Sc17TaMo2TcO36 (P1) was studied in DFT (r2SCAN), where its shear elastic modulus equals 82 GPa and its E-modulus equals 214 GPa.

a Ni2ZnGe3(221) slab (No. 20) (without spin polarization) was studied in DFT (r2SCAN), where its surface energy σ equals 1.24 J/m^2.

Within DFT (r2SCAN), an Ac3O4(01-12) slab (No. 164) is found to have a surface energy σ of 0.68 J/m^2.

Mn2Pd5Sn (Pbam) was studied in DFT (r2SCAN), where its bulk modulus B_0 equals 150 GPa.

La2Ti3O9 (No. 197) was studied in DFT (r2SCAN), where its magnetization M equals 0.00 μB/atom.

Within DFT (r2SCAN), the neutral point defect V_{N} in CaHf4N6 (No. 10) (N-rich growth conditions) is found to have an energy of formation of 3.80 eV.

a Mn2Os3Si(010) slab (No. 71) was studied in RPBE, where its adsorption energy of intact N2 (RPBE) equals -0.41 eV.

Within r²SCAN+U, NiHf(BO3)2 (P2/c) is found to have a volume per atom of 9.7 Å³/atom.

MgHfZr2N4 (No. 139) was studied in DFT (r2SCAN), where its density ρ equals 7.93 g cm⁻³, its energy above the convex hull of competing phases equals 15 meV atom⁻¹, its atomisation energy per atom equals 6.63 eV/atom and its DOS at E_F equals 0.21 per eV per atom.

Within r²SCAN, Reuss's bound at 300 K, anatase-type ZrO2 is found to have a bulk modulus in the Reuss approximation at T = 300 K from the r2SCAN meta-GGA of 181.1 GPa. Measurements on ZrO2 (phase not stated) find a bulk modulus of 212 GPa.

Within DFT (r2SCAN), D024 HfPt3 (P63/mmc) is found to have a magnetization M of 0.00 μB/atom.

SrCdGeS4 (Ama2) was studied in r²SCAN+rVV10, where its magnetization M equals 0.00 μB/atom.